DFT results

IrMgCa2O6 [P2_1/c]
functional: r2SCAN meta-GGA
total magnetic moment per atom: 0.0 μB per atom

rock-salt LaTe [Fm-3m]
functional: DFT (PBEsol)
total magnetic moment per atom: 0.0 μB per atom

NiHf4Si [P4/mcc]
functional: r2SCAN meta-GGA
remark: the magnetic order is undecided
total magnetic moment per atom: 0.1 μB per atom

Ba7CdTa32O88 [P312]
functional: r2SCAN meta-GGA
total magnetic moment per atom: 0.0 μB per atom

TiHf4C5 [I4/m]
functional: r2SCAN meta-GGA
total magnetic moment per atom: 0.0 μB per atom

Fe3Al2Si [P-3m1]
functional: r2SCAN meta-GGA
remark: the magnetic order is undecided
total magnetic moment per atom: 0.0 μB per atom

La2OBr2 [P-3m1]
functional: r2SCAN+rVV10
total magnetic moment per atom: 0.0 μB per atom

Al8Ag16TlB7S32 [I-4]
functional: B3LYP
total magnetic moment per atom: 0.0 μB per atom

Zn56Mg7CaO64 [Cm]
functional: r2SCAN meta-GGA
total magnetic moment per atom: 0.0 μB per atom

BiSbTe [Pnma]
functional: r2SCAN+rVV10
total magnetic moment per atom: 0.0 μB per atom

SnTe3 [P2_1/m]
functional: r2SCAN+rVV10
total magnetic moment per atom: 0.0 μB per atom

AuIr17Mg36 [P4/mmm]
functional: r2SCAN meta-GGA
total magnetic moment per atom: 0.0 μB per atom

GaTa3N [Cmcm]
functional: r2SCAN meta-GGA
total magnetic moment per atom: 0.0 μB per atom

ZnCu2GeTe2Se2 [C2]
functional: r2SCAN+rVV10
total magnetic moment per atom: 0.0 μB per atom

HfNdSbO6 [P312]
functional: r2SCAN meta-GGA
remark: 4f moments left out
total magnetic moment per atom: 0.0 μB per atom

Mg24Zn4Ni3SnO32 [I4/mmm]
functional: r2SCAN+U
remark: the magnetic order is undecided
total magnetic moment per atom: 0.0 μB per atom

Zr7Hf8AuO32 [P1]
functional: PBE0
remark: the magnetic order is undecided
total magnetic moment per atom: 0.0 μB per atom

Mg2PtAl [P63/mmc]
functional: r2SCAN+rVV10
total magnetic moment per atom: 0.0 μB per atom

Ruddlesden–Popper TiNdNaO4 [P4/nmm]
functional: HSE06 hybrid DFT
remark: 4f moments left out
total magnetic moment per atom: 0.0 μB per atom

beta-GaS [P63/mmc]
functional: rVV10
total magnetic moment per atom: 0.0 μB per atom

Pd7ScSi2 [I4/mmm]
functional: r2SCAN meta-GGA
total magnetic moment per atom: 0.0 μB per atom

Zr3Tc2Tl [P-3m1]
functional: r2SCAN meta-GGA
total magnetic moment per atom: 0.0 μB per atom

Ta15Zn8CuN32 [P1]
functional: r2SCAN meta-GGA
total magnetic moment per atom: 0.0 μB per atom

Tm3PtAg2 [P-3m1]
functional: r2SCAN+rVV10
remark: 4f moments left out
total magnetic moment per atom: 0.0 μB per atom